Relaxed structures from a DFT study of these cases:
- tetrakis(dimethylamido)hafnium adsorbed on a full inhibitor layer of (dimethylamino)dimethyl(3,3,3-trifluoropropyl)silane (bound by SiMe2(C2H4CF3)(NMe2) + H* → SiC5H10F3* + C2H7N; 1.7 per nm²) on amorphous HfO2 with 6.7 OH per nm²
- the reaction Hf(NMe2)4 → HfC8H24N4(H)* (in which the surface's O-H bond parts, with what it took from the surface in brackets; Hf(NMe2)4 = tetrakis(dimethylamido)hafnium) at a full inhibitor layer of (dimethylamino)dimethyl(3,3,3-trifluoropropyl)silane (bound by SiMe2(C2H4CF3)(NMe2) + H* → SiC5H10F3* + C2H7N; 1.7 per nm²) on amorphous HfO2 with 6.7 OH per nm²
- the reaction O-H* + Hf(NMe2)4 → O-Hf(NMe2)3* + HNMe2 (Hf(NMe2)4 = tetrakis(dimethylamido)hafnium) at a full inhibitor layer of (dimethylamino)dimethyl(3,3,3-trifluoropropyl)silane (bound by SiMe2(C2H4CF3)(NMe2) + H* → SiC5H10F3* + C2H7N; 1.7 per nm²) on amorphous HfO2 with 6.7 OH per nm²
- the reaction O-[C5H10F3Si]* + Hf(NMe2)4 → O-Hf(NMe2)3* + [C5H10F3Si]NMe2 (Hf(NMe2)4 = tetrakis(dimethylamido)hafnium) at a full inhibitor layer of (dimethylamino)dimethyl(3,3,3-trifluoropropyl)silane (bound by SiMe2(C2H4CF3)(NMe2) + H* → SiC5H10F3* + C2H7N; 1.7 per nm²) on amorphous HfO2 with 6.7 OH per nm²
- tetrakis(dimethylamido)hafnium adsorbed on a full inhibitor layer of (dimethylamino)dimethyl(3,3,3-trifluoropropyl)silane (bound by SiMe2(C2H4CF3)(NMe2) + H* → SiC5H10F3* + C2H7N; 1.7 per nm²), less one molecule per cell, on amorphous HfO2 with 6.7 OH per nm²
- the reaction O-H* + Hf(NMe2)4 → O-Hf(NMe2)3* + HNMe2 (Hf(NMe2)4 = tetrakis(dimethylamido)hafnium) at a full inhibitor layer of (dimethylamino)dimethyl(3,3,3-trifluoropropyl)silane (bound by SiMe2(C2H4CF3)(NMe2) + H* → SiC5H10F3* + C2H7N; 1.7 per nm²), less one molecule per cell, on amorphous HfO2 with 6.7 OH per nm²
- the reaction Hf(NMe2)4 → HfC8H24N4(H)* (in which the surface's O-H bond parts, with what it took from the surface in brackets; Hf(NMe2)4 = tetrakis(dimethylamido)hafnium) at a full inhibitor layer of (dimethylamino)dimethyl(3,3,3-trifluoropropyl)silane (bound by SiMe2(C2H4CF3)(NMe2) + H* → SiC5H10F3* + C2H7N; 1.7 per nm²), less one molecule per cell, on amorphous HfO2 with 6.7 OH per nm²
- the reaction O-[C5H10F3Si]* + Hf(NMe2)4 → O-Hf(NMe2)3* + [C5H10F3Si]NMe2 (Hf(NMe2)4 = tetrakis(dimethylamido)hafnium) at a full inhibitor layer of (dimethylamino)dimethyl(3,3,3-trifluoropropyl)silane (bound by SiMe2(C2H4CF3)(NMe2) + H* → SiC5H10F3* + C2H7N; 1.7 per nm²), less one molecule per cell, on amorphous HfO2 with 6.7 OH per nm²

They can include metastable forms and reference structures, such as a clean host or a free molecule. Learned potentials proposed many of the starting structures, and made any amorphous part.

A slab (C16F6H49Hf29N3O63Si2), relaxed in r2SCAN+rVV10 with the first 49 atoms held:
168
Lattice="11.0452 0 0 -0.3012 10.8186 0 0 0 32.5" pbc="T T F"
H 3.936 6.808 6
O 4.147 7.473 6.655
H 0.503 1.544 7.021
H 2.618 3.776 7.005
O 1.034 0.885 7.479
O 1.971 3.436 7.627
H 6.892 8.544 7.691
O 1.544 9.102 7.869
O 9.528 8.735 8.066
Hf 3.057 7.979 8.209
H 4.377 10.627 8.22
O 2.018 6.307 8.3
O 4.565 9.685 8.312
O 6.901 8.257 8.61
Hf -0.088 9.996 8.559
O 10.165 4.413 8.75
Hf 2.333 1.742 8.914
O 4.261 1.958 8.916
Hf 1.026 4.792 8.981
H 6.879 6.044 8.958
O 9.872 0.572 9.287
O 6.962 5.309 9.578
O 7.571 2.533 9.751
Hf 8.725 8.243 9.782
O 1.72 0.124 9.932
Hf 5.617 9.168 10.042
O 1.548 3.061 10.13
Hf 8.717 4.309 10.109
O 3.958 7.954 10.117
Hf 5.618 2.347 10.356
O 9.403 6.454 10.389
O 10.53 9.066 10.431
O 5.564 0.263 10.567
Hf 8.797 1.012 10.78
O 7.66 9.826 10.836
O 0.983 5.385 10.872
O 5.046 4.194 10.951
O 6.887 7.56 10.973
O 9.74 2.813 11.216
Hf 6.206 5.764 11.69
O 1.466 8.172 11.661
Hf 0.733 10.249 11.7
Hf -0.152 6.857 11.828
Hf 0.517 3.438 11.92
O 7.726 4.499 11.956
O 4.279 2.079 12.061
O 6.846 1.814 12.203
Hf 3.387 7.977 12.179
O 5.192 9.052 12.168
O 9.975 0.174 12.243
O 1.013 1.499 12.367
O 4.146 6.13 12.373
Hf 5.176 0.317 12.643
O 10.3 5.05 12.629
O 2.779 10.173 12.568
Hf 4.031 3.938 12.763
O 9.393 8.105 12.775
Hf 7.365 8.709 12.758
O 2.067 4.105 13.191
O 6.726 6.909 13.464
O 6.654 10.468 13.547
Hf 7.429 3.18 13.624
O 5.782 4.374 13.562
O 0.433 9.89 13.739
O 0.368 6.909 13.937
Hf 10.712 1.042 13.974
O -0.075 3.123 14.184
O 8.798 1.731 14.281
O 3.027 8.125 14.27
O 4.356 0.288 14.5
Hf 10.295 5.14 14.607
O 3.845 2.988 14.682
Hf 10.085 8.588 14.735
Hf 2.256 10.128 14.736
O 8.319 4.691 14.808
O 7.947 8.766 14.816
O 6.452 1.976 15.046
O 1.511 1.171 15.087
Hf 1.862 3.191 15.067
Hf 7.832 0.188 15.206
H 5.68 4.843 15.202
Hf 7.399 6.658 15.363
O 9.579 10.535 15.363
Hf 1.905 6.958 15.452
O 9.475 6.811 15.627
O 1.034 5.012 15.658
O 0.994 8.643 15.92
Hf 4.714 1.617 16.003
O 5.846 5.365 16.023
O 6.331 0.103 16.66
O 3.083 10.799 16.731
O 3.197 6.259 16.767
O 2.942 3.032 16.913
F 10.136 3.625 16.941
O 6.743 7.739 16.89
H 5.864 10.036 17.019
H 0.519 0.079 17.202
H 6.397 3.154 17.29
F 8.316 2.547 17.436
O 5.452 3.034 17.437
Hf 4.35 4.911 17.632
H 8.05 5.06 17.641
H 6.228 7.291 17.578
H 2.559 2.947 17.798
F 9.688 8.907 17.809
H 4.173 8.203 17.886
C 9.246 3.389 17.956
F 9.104 0.048 18.094
H 1.087 8.754 18.344
Si 2.971 10.324 18.316
C 0.136 10.685 18.27
C 8.634 4.655 18.475
C 9.831 10.072 18.49
H 9.449 5.357 18.668
C 4.179 8.958 18.675
H 0.449 0.819 18.806
O 5.575 5.942 18.781
H 5.202 9.328 18.792
C 1.244 9.753 18.755
F 9.925 2.702 18.878
H 8.17 7.619 18.953
H 4.515 1.558 19.1
O 3.288 4.298 19.211
C 3.652 0.967 19.413
H 2.787 1.633 19.483
H 7.108 3.578 19.56
H 3.92 8.446 19.605
C 7.757 4.447 19.711
H 1.201 9.663 19.847
F 9.609 9.797 19.79
H 1.808 6.592 19.929
C 7.723 7.473 19.934
Si 6.661 5.957 20.011
H 7.147 8.374 20.159
H 3.859 0.602 20.423
H 8.381 4.224 20.579
H 8.528 7.413 20.674
H 5.682 2.642 20.872
C 1.769 6.88 20.985
Hf 2.78 4.014 21.07
H 2.35 7.809 21.093
H 0.274 0.971 21.206
H 0.723 7.13 21.231
H 9.99 2.999 21.263
H 10.783 4.585 21.279
N 1.05 2.938 21.394
H 1.983 1.07 21.672
C 10.825 3.571 21.687
C 5.857 5.95 21.689
C 1.008 1.545 21.793
N 2.293 5.83 21.832
H 5.181 6.806 21.763
C 5.442 2.494 21.926
H 5.284 5.057 21.943
H 5.515 1.415 22.133
N 4.125 3.003 22.222
H 6.223 2.992 22.522
H 6.63 6.075 22.453
H 10.644 3.642 22.773
H 0.716 1.437 22.85
C 2.353 6.243 23.215
H 2.992 7.13 23.345
C 3.746 2.746 23.598
H 1.357 6.5 23.607
H 3.79 1.672 23.831
H 2.717 3.073 23.786
H 2.766 5.45 23.843
H 4.4 3.267 24.313

A slab (C10F6H32Hf28O63Si2), relaxed in r2SCAN+rVV10 with the first 49 atoms held:
141
Lattice="11.0452 0 0 -0.3012 10.8186 0 0 0 30" pbc="T T F"
H 3.936 6.808 6
O 4.147 7.473 6.655
H 0.503 1.544 7.021
H 2.618 3.776 7.005
O 1.034 0.885 7.479
O 1.971 3.436 7.627
H 6.892 8.544 7.691
O 1.544 9.102 7.87
O 9.528 8.735 8.066
Hf 3.057 7.979 8.209
H 4.377 10.627 8.22
O 2.018 6.307 8.3
O 4.565 9.685 8.312
O 6.901 8.257 8.61
Hf -0.088 9.996 8.559
O 10.165 4.413 8.75
Hf 2.333 1.742 8.914
O 4.261 1.958 8.916
Hf 1.026 4.792 8.981
H 6.879 6.044 8.958
O 9.872 0.572 9.287
O 6.962 5.309 9.578
O 7.571 2.533 9.751
Hf 8.725 8.243 9.782
O 1.72 0.124 9.932
Hf 5.617 9.168 10.042
O 1.548 3.061 10.13
Hf 8.717 4.309 10.109
O 3.958 7.954 10.117
Hf 5.618 2.347 10.356
O 9.403 6.454 10.389
O 10.53 9.066 10.431
O 5.564 0.263 10.567
Hf 8.797 1.012 10.78
O 7.66 9.826 10.836
O 0.983 5.385 10.872
O 5.046 4.194 10.951
O 6.887 7.56 10.973
O 9.74 2.813 11.216
Hf 6.206 5.764 11.69
O 1.466 8.172 11.661
Hf 0.733 10.249 11.7
Hf -0.152 6.857 11.828
Hf 0.517 3.438 11.92
O 7.726 4.499 11.956
O 4.279 2.079 12.061
O 6.846 1.814 12.203
Hf 3.387 7.977 12.179
O 5.192 9.052 12.168
O 9.955 0.163 12.263
O 0.984 1.475 12.34
O 4.172 6.112 12.327
O 2.79 10.175 12.546
Hf 5.154 0.299 12.635
O 10.294 5.039 12.595
Hf 7.384 8.708 12.746
Hf 4.028 4.002 12.775
O 9.407 8.095 12.795
O 2.088 3.889 13.161
O 6.733 6.896 13.461
O 6.683 10.458 13.516
Hf 7.48 3.121 13.607
O 5.779 4.256 13.606
O 0.449 9.9 13.73
O 0.394 6.869 13.913
Hf 10.782 1.06 13.985
O -0.065 3.145 14.203
O 3.031 8.119 14.241
O 8.856 1.723 14.265
O 4.394 0.158 14.522
Hf 10.226 5.132 14.58
O 8.273 4.694 14.794
Hf 10.152 8.587 14.757
O 7.951 8.764 14.842
Hf 2.234 10.085 14.771
H 5.797 4.878 14.902
O 3.233 5.22 15.009
O 1.564 1.214 15.085
O 6.549 1.864 15.076
Hf 7.914 0.138 15.172
O 3.889 2.862 15.247
Hf 1.863 3.315 15.152
Hf 1.938 6.792 15.347
Hf 7.428 6.695 15.356
O 9.637 10.52 15.39
O 9.464 6.814 15.598
O 0.774 5.049 15.79
O 5.885 5.319 15.829
O 1.011 8.616 15.845
Hf 4.912 1.325 16.062
O 6.18 10.686 16.678
Hf 4.196 4.69 16.792
O 3.103 10.717 16.81
O 6.65 7.64 16.942
F 9.927 3.308 16.95
H 6.111 9.762 16.983
O 2.364 3.598 17.236
O 2.942 6.453 17.177
H 7.501 4.299 17.367
H -0.029 10.688 17.388
O 5.06 2.834 17.537
H 6.077 7.12 17.521
F 8.358 1.939 17.557
H 1.677 4.168 17.6
F 9.693 8.483 17.79
C 9.052 3.037 17.952
H 3.076 6.918 18.005
H 4.436 8.422 18.182
H 1.164 8.574 18.179
H 5.588 2.89 18.335
C 8.137 4.189 18.251
H 8.756 5.088 18.331
C -0.025 10.344 18.425
Si 2.857 10.34 18.407
F 8.645 10.284 18.376
O 5.029 5.451 18.481
C 9.757 9.555 18.618
C 1.213 9.508 18.742
H 2.693 1.895 19.031
F 9.8 2.661 19.006
C 4.203 9.159 18.955
H 0.205 0.405 19.069
H 5.137 9.686 19.169
H 7.435 7.242 19.416
C 3.236 1.057 19.473
H 6.911 2.95 19.544
C 7.314 3.973 19.524
H 4.264 1.383 19.645
Si 5.955 5.276 19.81
H 1.219 9.249 19.808
H 3.919 8.624 19.866
F 9.632 9.071 19.873
C 6.83 6.863 20.244
H 7.975 4.01 20.396
H 2.801 0.834 20.452
H 6.119 7.65 20.506
H 4.381 3.756 20.975
H 7.491 6.715 21.102
C 4.906 4.679 21.234
H 4.149 5.425 21.491
H 5.501 4.489 22.13

A slab (C18F6H56Hf29N4O63Si2), relaxed in r2SCAN+rVV10 with the first 49 atoms held:
178
Lattice="11.0452 0 0 -0.3012 10.8186 0 0 0 32.5" pbc="T T F"
H 3.936 6.808 6
O 4.147 7.473 6.655
H 0.503 1.544 7.021
H 2.618 3.776 7.005
O 1.034 0.885 7.479
O 1.971 3.436 7.627
H 6.892 8.544 7.691
O 1.544 9.102 7.869
O 9.528 8.735 8.066
Hf 3.057 7.979 8.209
H 4.377 10.627 8.22
O 2.018 6.307 8.3
O 4.565 9.685 8.312
O 6.901 8.257 8.61
Hf -0.088 9.996 8.559
O 10.165 4.413 8.75
Hf 2.333 1.742 8.914
O 4.261 1.958 8.916
Hf 1.026 4.792 8.981
H 6.879 6.044 8.958
O 9.872 0.572 9.287
O 6.962 5.309 9.578
O 7.571 2.533 9.751
Hf 8.725 8.243 9.782
O 1.72 0.124 9.932
Hf 5.617 9.168 10.042
O 1.548 3.061 10.13
Hf 8.717 4.309 10.109
O 3.958 7.954 10.117
Hf 5.618 2.347 10.356
O 9.403 6.454 10.389
O 10.53 9.066 10.431
O 5.564 0.263 10.567
Hf 8.797 1.012 10.78
O 7.66 9.826 10.836
O 0.983 5.385 10.872
O 5.046 4.194 10.951
O 6.887 7.56 10.973
O 9.74 2.813 11.216
Hf 6.206 5.764 11.69
O 1.466 8.172 11.661
Hf 0.733 10.249 11.7
Hf -0.152 6.857 11.828
Hf 0.517 3.438 11.92
O 7.726 4.499 11.956
O 4.279 2.079 12.061
O 6.846 1.814 12.203
Hf 3.387 7.977 12.179
O 5.192 9.052 12.168
O 9.965 0.171 12.257
O 4.189 6.127 12.339
O 1.002 1.483 12.351
Hf 5.157 0.301 12.628
O 10.283 5.041 12.593
O 2.78 10.182 12.554
Hf 7.385 8.707 12.745
Hf 4.048 3.972 12.83
O 9.407 8.102 12.797
O 2.076 3.991 13.127
O 6.748 6.902 13.469
O 6.698 10.469 13.503
Hf 7.492 3.155 13.586
O 5.815 4.305 13.625
O 0.446 9.905 13.726
O 0.38 6.872 13.929
Hf 10.777 1.061 13.981
O -0.05 3.152 14.175
O 8.86 1.743 14.271
O 3.032 8.12 14.252
O 4.447 0.056 14.527
Hf 10.249 5.153 14.575
Hf 2.244 10.061 14.747
O 3.85 2.742 14.831
O 8.292 4.716 14.811
Hf 10.161 8.587 14.752
O 7.951 8.769 14.849
H 5.783 4.916 14.983
O 3.293 5.228 15.012
O 1.542 1.21 15.101
O 6.557 1.911 15.069
Hf 1.891 3.285 15.06
Hf 7.904 0.159 15.159
Hf 7.444 6.719 15.367
Hf 1.98 6.788 15.418
O 9.627 10.531 15.387
O 9.481 6.823 15.635
O 0.798 5.028 15.799
O 1.009 8.638 15.84
Hf 4.858 1.415 15.942
O 5.875 5.387 15.889
O 6.165 10.786 16.674
O 3.406 0.001 16.805
F 10.024 3.318 16.852
Hf 4.115 4.965 16.883
O 6.741 7.66 17.007
H 6.05 9.868 16.973
O 2.453 3.588 17.143
H 7.589 4.295 17.234
O 2.836 6.494 17.24
H 0.244 0.031 17.339
H 1.702 4.185 17.292
O 4.986 2.969 17.41
F 8.515 1.962 17.601
H 6.114 7.197 17.576
F 9.676 8.616 17.676
H 5.858 3.075 17.799
C 9.176 3.103 17.877
H 1.187 8.766 18.002
C 8.228 4.237 18.123
H 8.805 5.166 18.156
H 0.172 5.614 18.209
F 8.605 10.368 18.35
H 4.086 8.301 18.397
C -0.057 10.474 18.367
Si 2.85 10.454 18.385
C 9.733 9.665 18.529
O 5.057 5.542 18.633
C 1.186 9.639 18.66
H 2.211 6.513 18.949
H -0.062 7.216 18.925
H 0.155 0.514 19.038
H 2.615 1.969 19.02
F 9.97 2.843 18.955
C 4.116 9.219 18.991
H 5.136 9.615 18.974
C 0.212 6.189 19.14
C 3.246 1.182 19.441
H 6.969 3.018 19.392
H 1.446 4.033 19.4
C 7.431 4.015 19.405
H 4.261 1.583 19.484
H 7.594 7.255 19.465
N 1.585 6.15 19.711
H 1.159 9.286 19.697
H 3.074 4.65 19.792
Si 6.11 5.298 19.831
H 10.537 5.762 19.848
F 9.638 9.12 19.777
C 2.01 4.751 19.994
H 3.899 8.946 20.03
H 8.118 3.985 20.258
C 7 6.874 20.3
H 2.92 0.966 20.463
H 6.297 7.668 20.567
H 4.89 3.547 21.092
H 1.847 4.483 21.053
H 7.668 6.713 21.153
H 10.505 3.967 21.255
C 5.277 4.542 21.334
H 0.836 10.581 21.616
H 4.44 5.142 21.694
Hf 1.235 6.728 21.836
H 3.916 8.158 21.914
H 2.301 9.641 21.889
H 9.728 9.645 22.075
H 5.991 4.426 22.156
N 0.499 8.578 22.175
C 1.28 9.797 22.244
C 10.264 4.255 22.279
H 9.178 4.407 22.339
H 9.554 7.941 22.474
C 10.183 8.819 22.63
N -0.065 5.448 22.677
H 4.979 7.049 22.763
C 4.008 7.555 22.821
H 10.512 3.406 22.931
N 2.926 6.59 22.925
H 1.335 10.183 23.273
H 4.031 8.236 23.683
H 10.16 9.077 23.7
H 4.076 5.168 23.975
C 10.67 5.828 24.048
H 2.326 4.968 24.121
C 3.125 5.708 24.062
H 9.601 6.05 24.173
H 0.182 6.724 24.346
H -0.109 5.028 24.753
H 3.147 6.269 25.007

A slab (C18F6H56Hf29N4O63Si2), relaxed in r2SCAN+rVV10 with the first 49 atoms held:
178
Lattice="11.0452 0 0 -0.3012 10.8186 0 0 0 32.5" pbc="T T F"
H 3.936 6.808 6
O 4.147 7.473 6.655
H 0.503 1.544 7.021
H 2.618 3.776 7.005
O 1.034 0.885 7.479
O 1.971 3.436 7.627
H 6.892 8.544 7.691
O 1.544 9.102 7.869
O 9.528 8.735 8.066
Hf 3.057 7.979 8.209
H 4.377 10.627 8.22
O 2.018 6.307 8.3
O 4.565 9.685 8.312
O 6.901 8.257 8.61
Hf -0.088 9.996 8.559
O 10.165 4.413 8.75
Hf 2.333 1.742 8.914
O 4.261 1.958 8.916
Hf 1.026 4.792 8.981
H 6.879 6.044 8.958
O 9.872 0.572 9.287
O 6.962 5.309 9.578
O 7.571 2.533 9.751
Hf 8.725 8.243 9.782
O 1.72 0.124 9.932
Hf 5.617 9.168 10.042
O 1.548 3.061 10.13
Hf 8.717 4.309 10.109
O 3.958 7.954 10.117
Hf 5.618 2.347 10.356
O 9.403 6.454 10.389
O 10.53 9.066 10.431
O 5.564 0.263 10.567
Hf 8.797 1.012 10.78
O 7.66 9.826 10.836
O 0.983 5.385 10.872
O 5.046 4.194 10.951
O 6.887 7.56 10.973
O 9.74 2.813 11.216
Hf 6.206 5.764 11.69
O 1.466 8.172 11.661
Hf 0.733 10.249 11.7
Hf -0.152 6.857 11.828
Hf 0.517 3.438 11.92
O 7.726 4.499 11.956
O 4.279 2.079 12.061
O 6.846 1.814 12.203
Hf 3.387 7.977 12.179
O 5.192 9.052 12.168
O 9.966 0.171 12.257
O 4.19 6.127 12.34
O 1.003 1.485 12.353
Hf 5.157 0.301 12.629
O 10.283 5.041 12.594
O 2.78 10.181 12.555
Hf 7.386 8.708 12.744
Hf 4.049 3.971 12.828
O 9.405 8.101 12.796
O 2.076 3.991 13.129
O 6.747 6.903 13.467
O 6.7 10.47 13.503
Hf 7.49 3.155 13.587
O 5.813 4.302 13.628
O 0.446 9.904 13.726
O 0.376 6.872 13.931
Hf 10.778 1.062 13.983
O -0.049 3.152 14.177
O 8.861 1.743 14.272
O 3.032 8.118 14.252
O 4.448 0.057 14.527
Hf 10.246 5.153 14.577
Hf 2.245 10.061 14.747
O 3.85 2.741 14.839
O 8.288 4.721 14.807
Hf 10.16 8.585 14.751
O 7.953 8.77 14.845
H 5.779 4.913 14.99
O 3.291 5.226 15.017
O 1.543 1.208 15.102
O 6.557 1.911 15.071
Hf 1.891 3.284 15.06
Hf 7.906 0.159 15.16
Hf 7.439 6.721 15.362
Hf 1.978 6.788 15.42
O 9.628 10.529 15.389
O 9.476 6.824 15.638
O 0.794 5.031 15.803
O 1.007 8.637 15.84
Hf 4.862 1.413 15.944
O 5.872 5.385 15.895
O 6.166 10.777 16.671
F 9.989 3.309 16.808
O 3.109 10.809 16.805
Hf 4.109 4.965 16.889
O 6.714 7.683 16.984
H 6.054 9.852 16.953
O 2.438 3.598 17.145
H 7.562 4.311 17.232
O 2.833 6.495 17.243
H 0.274 0.002 17.314
H 1.688 4.207 17.261
O 4.967 2.959 17.422
H 6.082 7.22 17.546
F 8.476 1.978 17.589
F 9.67 8.615 17.7
C 9.156 3.112 17.847
H 5.812 3.052 17.871
H 1.191 8.739 18
C 8.227 4.26 18.102
H 8.815 5.183 18.106
H 0.188 5.622 18.205
F 8.628 10.398 18.334
C -0.033 10.465 18.349
H 4.087 8.277 18.402
Si 2.861 10.433 18.383
C 9.744 9.682 18.528
O 5.063 5.544 18.634
C 1.196 9.615 18.655
F 9.963 2.846 18.914
H 5.155 9.594 18.942
H 0.195 0.522 19.003
H 2.651 1.961 18.996
H 2.185 6.557 18.983
H -0.134 7.177 18.997
C 4.134 9.203 18.985
C 0.197 6.156 19.162
H 1.572 4.055 19.331
H 7.003 3.068 19.429
C 7.461 4.067 19.408
H 7.555 7.343 19.384
C 3.235 1.158 19.452
H 4.256 1.531 19.563
N 1.571 6.162 19.734
H 1.161 9.268 19.695
H 3.132 4.745 19.848
Si 6.135 5.352 19.822
H 10.547 5.654 19.848
F 9.642 9.168 19.789
C 2.054 4.776 19.99
H 3.937 8.943 20.032
H 8.167 4.062 20.247
C 7.008 6.95 20.246
H 2.837 0.946 20.451
H 6.296 7.726 20.542
H 1.836 4.454 21.024
H 7.717 6.808 21.07
H 4.941 3.632 21.161
H 10.573 3.843 21.258
C 5.326 4.637 21.361
H 0.478 10.456 21.572
H 4.49 5.248 21.707
Hf 1.183 6.666 21.868
H 2.021 9.652 21.859
H 3.717 8.298 21.953
H 9.444 9.327 22.091
H 6.05 4.557 22.178
N 0.318 8.456 22.213
C 0.994 9.737 22.223
C 10.36 4.08 22.301
H 9.269 4.163 22.41
H 9.46 7.647 22.625
N -0.028 5.302 22.71
H 4.896 7.235 22.706
C 9.996 8.596 22.691
C 3.895 7.668 22.828
H 10.687 3.227 22.913
N 2.889 6.628 22.941
H 1.031 10.165 23.237
H 3.91 8.318 23.715
H 9.975 8.933 23.74
H 4.154 5.276 23.948
H 2.423 4.95 24.118
C 10.728 5.64 24.095
C 3.168 5.746 24.059
H 9.653 5.795 24.257
H 0.195 6.566 24.387
H 0.021 4.849 24.779
H 3.166 6.295 25.013

A slab (C18F6H56Hf29N4O63Si2), relaxed in r2SCAN+rVV10 with the first 49 atoms held:
178
Lattice="11.0452 0 0 -0.3012 10.8186 0 0 0 32.5" pbc="T T F"
H 3.936 6.808 6
O 4.147 7.473 6.655
H 0.503 1.544 7.021
H 2.618 3.776 7.005
O 1.034 0.885 7.479
O 1.971 3.436 7.627
H 6.892 8.544 7.691
O 1.544 9.102 7.869
O 9.528 8.735 8.066
Hf 3.057 7.979 8.209
H 4.377 10.627 8.22
O 2.018 6.307 8.3
O 4.565 9.685 8.312
O 6.901 8.257 8.61
Hf -0.088 9.996 8.559
O 10.165 4.413 8.75
Hf 2.333 1.742 8.914
O 4.261 1.958 8.916
Hf 1.026 4.792 8.981
H 6.879 6.044 8.958
O 9.872 0.572 9.287
O 6.962 5.309 9.578
O 7.571 2.533 9.751
Hf 8.725 8.243 9.782
O 1.72 0.124 9.932
Hf 5.617 9.168 10.042
O 1.548 3.061 10.13
Hf 8.717 4.309 10.109
O 3.958 7.954 10.117
Hf 5.618 2.347 10.356
O 9.403 6.454 10.389
O 10.53 9.066 10.431
O 5.564 0.263 10.567
Hf 8.797 1.012 10.78
O 7.66 9.826 10.836
O 0.983 5.385 10.872
O 5.046 4.194 10.951
O 6.887 7.56 10.973
O 9.74 2.813 11.216
Hf 6.206 5.764 11.69
O 1.466 8.172 11.661
Hf 0.733 10.249 11.7
Hf -0.152 6.857 11.828
Hf 0.517 3.438 11.92
O 7.726 4.499 11.956
O 4.279 2.079 12.061
O 6.846 1.814 12.203
Hf 3.387 7.977 12.179
O 5.192 9.052 12.168
O 9.975 0.178 12.248
O 1.006 1.496 12.347
O 4.184 6.129 12.353
Hf 5.167 0.302 12.626
O 10.285 5.05 12.597
O 2.78 10.183 12.555
Hf 7.381 8.7 12.749
Hf 4.04 3.949 12.824
O 9.407 8.102 12.796
O 2.067 4.036 13.154
O 6.75 6.897 13.475
O 6.707 10.472 13.488
Hf 7.485 3.164 13.589
O 5.805 4.32 13.619
O 0.448 9.911 13.726
O 0.389 6.879 13.939
Hf 10.779 1.08 13.978
O -0.06 3.168 14.195
O 8.857 1.755 14.28
O 2.997 8.105 14.262
O 4.46 0.032 14.524
Hf 10.236 5.16 14.584
Hf 10.144 8.602 14.745
Hf 2.237 10.076 14.745
O 3.85 2.759 14.759
O 8.287 4.718 14.817
O 7.938 8.77 14.848
O 6.544 1.911 15.035
H 5.754 4.907 15.003
O 1.525 1.246 15.086
Hf 1.876 3.34 15.105
Hf 7.896 0.16 15.15
O 3.239 5.232 15.186
O 9.619 10.532 15.35
Hf 7.44 6.705 15.381
Hf 1.91 6.797 15.421
O 9.476 6.849 15.635
O 0.763 5.026 15.817
Hf 4.834 1.445 15.895
O 5.863 5.363 15.913
O 0.996 8.65 15.862
O 6.144 10.809 16.648
O 3.301 0.128 16.74
Hf 4.189 4.907 16.998
O 6.706 7.651 16.994
H 6.021 9.898 16.963
H 0.354 0.126 17.066
O 2.581 3.456 17.158
O 2.824 6.541 17.311
O 5.117 2.965 17.405
H 6.13 7.155 17.592
H 2.727 2.668 17.691
H 6.03 3.071 17.695
H 7.54 4.811 17.694
H 4.178 8.463 17.719
H 8.76 3.544 17.809
F 9.314 9.213 17.913
F 9.032 0.491 18.008
H 9.229 5.234 18.013
C 0.305 0.005 18.149
C 8.444 4.505 18.23
H 0.875 8.856 18.21
H 2.739 6.817 18.256
Si 2.796 10.42 18.292
C 9.648 10.396 18.463
H 0.435 0.994 18.597
C 4.1 9.14 18.57
O 4.998 5.575 18.7
H 5.055 9.654 18.691
C 1.051 9.838 18.653
H 7.811 7.131 19.018
H 4.376 1.485 19.313
H 2.395 4.572 19.381
H 0.957 5.582 19.386
C 3.41 1.006 19.48
H 2.634 1.778 19.469
H 3.925 8.556 19.473
H 0.972 9.744 19.739
F 9.409 10.278 19.789
H 7.384 1.976 19.903
H 0.189 3.031 19.882
H 5.971 3.037 19.861
H 9.797 2.018 20.003
Si 8.084 4.326 20.049
C 1.859 5.322 19.966
H 9.22 6.871 20.069
C 8.128 7.001 20.053
N 2.682 6.493 20.224
C 6.944 2.885 20.328
H 6.364 9.207 20.28
H 3.41 0.611 20.501
C 10.422 2.73 20.548
H 3.856 3.381 20.506
H 0.932 7.645 20.488
Hf 4.765 6.171 20.572
H 7.911 7.913 20.604
N 7.425 5.861 20.695
H 1.525 4.839 20.899
C 9.636 3.946 21.046
C 1.885 7.433 20.993
H 10.302 4.809 21.121
H 2.41 8.381 21.124
F 0.793 0.967 21.266
C 5.877 9.203 21.253
H 5.196 10.069 21.288
H 6.775 2.704 21.391
N 5.169 7.967 21.488
C 3.993 3.429 21.586
C -0.027 1.954 21.689
H 4.61 2.564 21.867
N 4.61 4.681 21.974
H 1.63 7.048 21.996
H 6.651 9.377 22.018
H 3.01 3.292 22.054
H 9.288 3.748 22.064
C 7.654 5.95 22.153
F 10.065 1.37 22.445
H 8.717 6.083 22.389
F 0.699 2.733 22.52
H 7.107 6.808 22.55
H 7.293 5.051 22.65
C 4.514 8.02 22.786
H 3.858 8.899 22.87
H 3.882 7.141 22.956
C 4.808 4.697 23.407
H 5.24 8.072 23.613
H 5.444 3.855 23.727
H 5.29 5.614 23.743
H 3.856 4.595 23.952
